Cs4SrCl6 [R-3c, no. 167]; r2SCAN+rVV10; mean Bader basin volume (Cs): 38.4 Å³; mean Bader basin volume (Sr): 18.1 Å³; mean Bader basin volume (Cl): 36.5 Å³
La3CoCu [P-1]; DFT (r2SCAN); mean Bader basin volume (La): 29.0 Å³; mean Bader basin volume (Co): 22.5 Å³; mean Bader basin volume (Cu): 26.6 Å³
La3N2Br [P6_3/mmc, no. 194]; DFT (r2SCAN); mean Bader basin volume (La): 22.4 Å³; mean Bader basin volume (N): 16.2 Å³; mean Bader basin volume (Br): 31.6 Å³
RuRh2Au [P4/mmm, no. 123]; DFT (r2SCAN); mean Bader basin volume (Ru): 13.2 Å³; mean Bader basin volume (Rh): 14.2 Å³; mean Bader basin volume (Au): 16.7 Å³
In4IBrCl2 [P2/m, no. 10]; r2SCAN+rVV10; mean Bader basin volume (In): 28.6 Å³; mean Bader basin volume (I): 40.3 Å³; mean Bader basin volume (Br): 33.4 Å³; mean Bader basin volume (Cl): 30.3 Å³
RuCu3Zn4 [P4/mmm, no. 123]; DFT (r2SCAN); mean Bader basin volume (Ru): 16.8 Å³; mean Bader basin volume (Cu): 12.5 Å³; mean Bader basin volume (Zn): 11.8 Å³
YIn(PO4)2 [I-4m2, no. 119]; DFT (r2SCAN); mean Bader basin volume (Y): 11.4 Å³; mean Bader basin volume (In): 11.0 Å³; mean Bader basin volume (P): 2.8 Å³; mean Bader basin volume (O): 13.8 Å³
Li2Pb3PuS6 [C2/m, no. 12]; DFT (r2SCAN); mean Bader basin volume (Li): 4.2 Å³; mean Bader basin volume (Pb): 24.0 Å³; mean Bader basin volume (Pu): 18.9 Å³; mean Bader basin volume (S): 30.6 Å³
La11Ni4Ag9 [Cmmm, no. 65]; DFT (r2SCAN); mean Bader basin volume (La): 24.0 Å³; mean Bader basin volume (Ni): 19.9 Å³; mean Bader basin volume (Ag): 28.4 Å³
AgMoTeO6 [P-31c, no. 163]; DFT (r2SCAN); mean Bader basin volume (Ag): 18.9 Å³; mean Bader basin volume (Mo): 9.6 Å³; mean Bader basin volume (Te): 9.2 Å³; mean Bader basin volume (O): 13.9 Å³
FeTaSe4 [P2/m, no. 10]; r2SCAN+rVV10; mean Bader basin volume (Fe): 10.7 Å³; mean Bader basin volume (Ta): 13.2 Å³; mean Bader basin volume (Se): 27.5 Å³
L12 ScIr3 [Pm-3m, no. 221]; DFT (r2SCAN); mean Bader basin volume (Sc): 8.6 Å³; mean Bader basin volume (Ir): 17.2 Å³